sapphire (alumina), La–La defect pair (LaAl–LaAl), q = +1, S = 1/2, approximately C1 symmetry | HSE06 | net spin on all the Al atoms -0.01 electrons | net spin on all the La atoms 0.03 electrons | net spin on all the O atoms 0.99 electrons